When interstitial Fe in α-quartz SiO2 (P3221) (charge +1, spin 3/2, about C2 symmetry) is calculated with PBEsol on HSE06 geometries, the net spin on all the Fe atoms is 2.87 electrons, the net spin on all the O atoms is 0.13 electrons and the net spin on all the Si atoms is -0.01 electrons.
When the Fe_Si defect in β-silicon nitride (charge state +1, total spin 5/2, point group approx. Cs) is calculated with DD-PBE0 on HSE06 geometries (remark: a state with opposed spins is lower; not HSE06's ground state), the net spin on all the Fe atoms is 3.82 electrons, the net spin on all the N atoms is 1.06 electrons and the net spin on all the Si atoms is 0.12 electrons.